V2SiMoC4 (P3m1), -1.5% biaxial strain in the (0001) plane / PET-MAD-S 1.6 (machine-learned potential) / lowest optical phonon at the zone centre (negative if imaginary) 82.28 cm⁻¹
TiSc2N (Immm) / DFT-PBEsol / density 3.825 g/cm³ / mean distance to the nearest neighbour 2.115 Å / lattice constant a 3.222 Å / lattice constant b 4.060 Å / lattice constant c 10.07 Å / mean distance from the Ti site to its 2 nearest neighbours 2.030 Å
GaCoMnW (I4/mmm) / AM05 / volume 12.3 Å³ per atom
ZnLaAs (P3m1) / DFT (LDA) / density of states within about 0.2 eV of the Fermi level 0.131 states/eV per atom
NiPdAg2O4 (P2/m), +2% biaxial strain in the (001) plane / vdW-DF-cx / volume 12.7 Å³ per atom
Ca2SF2 (P-3m1), +1.5% shear strain between [0001] and [1-100] / HSEsol / calculated smallest direct gap 4.670 eV / energy relative to the unstrained cell 0.620 meV/atom / shear stress 0.785 GPa
Ga2Se2Te (I41md), +4.5% biaxial strain in the (100) plane / DFT-r2SCAN / energy relative to the unstrained cell 20.48 meV/atom / mean in-plane stress, positive in tension 2.354 GPa
Ru2Sc3Al (P4/mmm) / DFT-r2SCAN / density 5.787 g/cm³ / mean distance to the nearest neighbour 2.773 Å / lattice constant a 3.264 Å / lattice constant c 9.805 Å / mean distance from the Al site to its 12 nearest neighbours 3.057 Å